First-principles data

formula	space group	functional	lowest optical phonon at the zone centre (negative if imaginary) [cm⁻¹]
tetragonal HfVAu4	P4/mmm, #123	r2SCAN meta-GGA	63.26
monoclinic HfTa2MoC4	C2/m, #12	PET-OMAD-S (machine-learned potential)	-72.53
rhombohedral MgAg3Ga3	R-3, #148	PET-OMat-S (machine-learned potential)	34.91
tetragonal Pd5Cu4	I4/mmm, #139	PET-OMat-S (machine-learned potential)	102.5